Simulation summary

Boltzmann equation in the hybrid HSE06 predicts that NaCrF$_{4}$ (space group P2$_{1}$/c) (remark: without scattering by spins) has a max/min LTC anisotropy at 300 K (DFT-HSE06 + BTE) of 1.84, a LTC in the most thermally resistive direction at 300 K from the phonon Boltzmann equation at the HSE06 level of 1.23 W/m·K and an average lattice thermal conductivity at 300 K (HSE06) of 1.7 W/m·K.

HSEsol gives HgBeS$_{2}$ (space group I$\bar{4}$2d) a static dielectric constant κ of 12.2.

AMSET without the carriers' screening of phonons (r2SCAN's bands fitted to HSE06's, with spin-orbit coupling) gives LiInO$_{2}$ (space group I4$_{1}$/amd) a POP share of the total hole scattering rate at 600 K (pure crystal) of 98 %, an AMSET p-type PF_best/PF_worst at 600 K and the optimal doping for the best axis of 2.8, a peak thermoelectric power factor (PF) for holes along the most favorable axis calculated with AMSET at 600 K of 8.0 μW/(cm K²), an AMSET-predicted p-type electrical conductivity at a carrier density of 10¹⁹ cm⁻³ and T = 600 K of 4 S/cm and a μ$_{h}$ (p = 10¹⁹ cm⁻³, 600 K, AMSET) of 3 cm²/Vs.

r²SCAN predicts that Fe$_{7}$Co$_{2}$ (space group P$\bar{3}$m1) has a magnetization M of 2.45 μB/atom.

HSEsol gives CsSmCdTe$_{3}$ (space group Cmcm) a mass density of 5.75 g/cm³ and a signed distance to the hull of all other phases (positive above) of -16 meV/atom. In the lab, it shows a density of 5.689 g/cm³ (orthorhombic, X-ray density).

r2SCAN, from the optical spectrum gives ZrMn6Sn6 (space group P6/mmm) a Drude plasma frequency of 2.53 eV.

r2SCAN+rVV10 predicts that NaTaSiO$_{5}$ (space group C2/c) has a ΔE$_{f}$ of -3.00 eV/atom.

the Boltzmann equation for a metal (r2SCAN, scaled by Ziman's formula, with PBEsol's spin-orbit correction) predicts that HfZrC (space group C2/m) has a ρ$_{ph}$(77 K) from Ziman's formula (r2SCAN, with any SOC correction) of 4.23 μΩ-cm.

an independent-particle absorption spectrum (r2SCAN, shifted to HSE06's gap) gives Lu$_{2}$V$_{2}$O$_{7}$ (space group C2/m) a Δn(ω→0) in the IPA of 1.348, a spread in the absorption edge across light polarizations of 0.05 eV, a zero-frequency IPA refractive index n(0) of 2.61, an ion-clamped dielectric constant within the independent-particle approximation (IPA) of 6.83, a maximum theoretical power conversion efficiency (PCE) of a solar absorber layer 50 nm thick of 16.7 % and a calculated absorption onset offset E$_{onset}$ − E$_{g}$ of 0.21 eV.

r²SCAN gives a (101)-oriented surface of Cs$_{4}$TeO$_{5}$ (space group I4) a surface energy of 0.24 J m⁻².

HSE06 predicts that RuSn (space group P2$_{1}$3) has a calculated smallest valence-to-conduction band separation at the same k-point of 0.54 eV and a calculated E$_{gap}$ with SO coupling of 0.34 eV.

r²SCAN gives the (310) surface of γ′-Fe4N (space group Pm-3m) a workfunction of 4.08 eV.

G0W0@r2SCAN predicts that Cu$_{3}$GeH (space group Pm$\bar{3}$m) has a hot-electron lifetime at 2 eV (G0W0) of 13.8 fs, a G0W0 electron inelastic scattering length at 2 eV of 13.0 nm, a G0W0 electron inelastic scattering length at 5 eV of 3.5 nm, a τ$_{h}$ at 2 eV (G₀W₀) of 14.7 fs and a hole λ$_{inel}$ (2 eV, G₀W₀) of 6.2 nm.

Meep, on r2SCAN gives CaPr2In3 (space group P4/mmm) a wire-grid polarizer extinction ratio at 365 nm of 23.8 dB and a wire-grid transmittance T at λ = 365 nm of 68 %.

r²SCAN gives Ho3GeSe2 (space group Immm) a V/N of 23.9 Å³ per atom.

Meep, on r2SCAN+rVV10 gives Pr$_{3}$Bi$_{2}$Te (space group C2/c) a wire-grid polarizer extinction ratio at 365 nm of 27.5 dB and a wire-grid transmittance T at λ = 365 nm of 66 %.